Task: estimate the ωB97M(2) with measured sublimation enthalpies result for the overall ALD reaction Mo(CH2CHCHCH2)3(g) + 12 HCOOH(g) → Mo(s) + 24 CO(g) + 21 H2(g) (remark: the same calculation in ωB97M-V missed its lab check).
Answer: reaction enthalpy ΔH at T = 298 K 16.52 eV